When crystalline Hf3TaN4 on amorphous Al2O3 with 7 O/nm² between them is calculated with r2SCAN meta-GGA (remark: a learned potential made the glass; this method failed its lab check), the effective work function is 4.420 eV.

We ran r2SCAN meta-GGA on Sn3Ta in contact with a-SiO2 (remark: a learned potential made the glass) and found that its effective work function is 4.349 eV, its work function of the parted electrode is 4.322 eV and its unrelaxed work of separation is 0.066 J/m².

When crystalline Hf3ZrN4 on amorphous HfO2 with 4.5 O/nm² between them is calculated with r2SCAN meta-GGA (remark: a learned potential made the glass; this method failed its lab check), the effective work function is 3.761 eV.

When largely disordered Al3Ru in contact with a-HfO2, with 2 interfacial O atoms per nm² is calculated with r2SCAN meta-GGA (remark: a learned potential made the glass; this method failed its lab check), the effective work function is 3.615 eV.

We ran r2SCAN meta-GGA on CuTc in contact with a-SiO2 (remark: a learned potential made the glass) and found that its effective work function is 4.231 eV, its work function of the parted electrode is 4.314 eV and its unrelaxed work of separation is 0.842 J/m².

We ran r2SCAN meta-GGA on crystalline NiW on amorphous HfO2 with 7 O/nm² between them (remark: a learned potential made the glass; this method failed its lab check) and found that its effective work function is 4.880 eV.

We ran r2SCAN meta-GGA on crystalline AuCu in contact with a-ZrO2 (remark: a learned potential made the glass; this method failed its lab check) and found that its effective work function is 4.507 eV.

We ran r2SCAN meta-GGA on crystalline Ta3VC4 in contact with a-ZrO2 (remark: a learned potential made the glass; this method failed its lab check) and found that its effective work function is 3.924 eV.